Simulation summary

Si(100)-(2×1):H with one H on each dimer atom, etch step Cl2(g) → Cl (held as an anion, near the surface but with no covalent bond to it) + Cl (on its neighbour Si), with the surface's Si-Si parted (the first reaction of Cl2 near the Si-Si back bond of (*Si)2(*SiH)SiCl), surface area of 1.18 nm² per cell by RPBE//r2SCAN+rVV10 (remark: r2SCAN+rVV10 missed its lab check on barriers; a lower path may exist; a structure isn't fully relaxed; another bond may react more easily) -> activation energy from the adsorbed state 0.81 eV, relative energy of the transition state, with the separated reactants as zero 0.93 eV, reverse activation energy 0.61 eV, overall activation barrier (maximum energy increase from any state to a subsequent one) 0.93 eV
3C-SiC, V_C-B_Si pair, 3C polytype, defect charge +1, C_3v-symmetric configuration by RPBE at r2SCAN's lattice -> average B–C bond length over 3 bonds to the defect B 1.633 Å
sinoite (Si2N2O), F_O, net magnetization 0 μB (q = +1), 1 μB (q = 0) by HSE06 (remark: one charge is never the lowest (negative U); such energies were too low in their lab check) -> vertical excitation energy from the defect level to the CBM, initial charge state 0 4.72 eV, vertical transition energy for radiative hole capture, initial charge state 0 1.88 eV
HfO2 (Pca21, orthorhombic), In_Hf, charge 0, spin 1/2, about C1 symmetry, nucleus: Hf with 7 O at 2.05 to 2.20 Å, 2.14 Å from the atom with the most spin by PBEsol on HSE06 geometries (remark: a lower, rearranged state exists; the electron may be partly the host's own; the isotropic part lacks core polarization) -> A_iso(¹⁷⁷Hf) -8.13 MHz, dipolar ¹⁷⁷Hf hyperfine coupling constant T (A∥ = a_iso + 2T) -0.14 MHz
amorphous oxide with a metal composition of In:Ga:Zn = 3:2:1, O atom (bonded to 3 In and 1 Ga; 3.12 Å from the defect) at interstitial H (charge -1; as H on metal; nearest metals In at 1.8 Å, In at 2.2 Å, Ga at 3.0 Å, Zn at 3.6 Å and In at 3.7 Å) by r2SCAN (remark: such values missed their lab check; a learned potential made the glass; usually not the lowest form at this charge; includes a lasting rearrangement of the glass) -> ¹⁷O quadrupole coupling constant (C_Q) -2.99 MHz, EFG asymmetry parameter η 0.56
bare bixbyite Y2O3(111), etch step CH3Cl(g) → CH3 (on 1 O) + Cl (on 3 Y) (CH3Cl breaking its C-Cl bond), 1.94 nm² cell by r2SCAN+rVV10 (remark: charges from the smooth valence density) -> net charge of the gas-derived atoms at the transition state from Bader analysis -0.21 e, net Bader charge on the atoms originating from the gas, with the products adsorbed -0.29 e
O_i point defect near the interface of a-HfO2 on a-Al2O3, 0.9 Å into the amorphous HfO2 from interface 1, bonded to 1 Hf + 1 O at charge +2, bonded to 2 Al + 1 Hf at charge -2, Fermi level at the VBM of amorphous HfO2, against O2 molecules by r2SCAN (remark: one site in one model; includes a wider rearrangement of the stack; not converged with the cell's size; not checked against measurements) -> formation energy (q = +1) 0.05 eV, formation energy (q = 0) 0.86 eV
Ge atom occupying an Zr site in amorphous Ni50Zr50, mean of the per-site values by r2SCAN (remark: not checked against measurements; a learned potential made the glass; only 1 site gave a value; sites were chosen for an easy hop of the host's atom) -> hopping barrier to a neighbouring vacant Zr site 0.30 eV
an extra Ge atom in amorphous Ni50Ta50, relaxed from the largest voids, mean over sites by PBEsol on r2SCAN geometries (remark: not checked against measurements; a learned potential made the glass) -> insertion energy relative to bulk Ge -0.21 eV, insertion energy at the transition state of the easiest hop, with respect to bulk Ge 0.99 eV
(111) face of TiN with NH filling all positions of the missing next nitrogen layer, S atom (in CH3O3S, which has no bond to the surface; bonded to 3 O and C) of reacted MeSO3H (split into CH3O3S (with no bond to the surface) and H (on N)), coverage = 1.08/nm2 by RPBE ΔSCF on r2SCAN+rVV10 geometries (remark: not checked against measurements; an idealized termination; other products may be lower; the hole is probably overscreened in this small cell) -> core-level S 2p3/2 binding-energy shift (relative to S bonded to 3 O and C in gaseous MeSO3H, after adding the adsorbate-free surface's work function) -4.42 eV
a 3-atom Fe cluster on Cu(111), lowest form found, unreacted with the surface by RPBE (remark: the same calculation in r2SCAN+rVV10 missed its lab check) -> −E_form per atom of the adsorbed cluster, relative to isolated adatoms (positive = stable) 0.62 eV, binding energy of one atom to the rest of the adsorbed cluster, relative to an isolated adatom (positive if bound) 1.23 eV, E/atom above the bulk metal 1.29 eV, average binding energy per atom of the supported cluster, free-atom reference (positive = bound) 2.98 eV
monoclinic ZrO2 (P21/c), In on Zr's site, charge 0, spin 1/2, about C1 symmetry, nucleus: Zr with 7 O at 2.09 to 2.20 Å, 2.09 Å from the atom with the most spin by r2SCAN on HSE06 geometries (remark: a lower, rearranged state exists) -> e²qQ/h (⁹¹Zr) -34.9 MHz, Voronoi spin population of the atom -0.018 electrons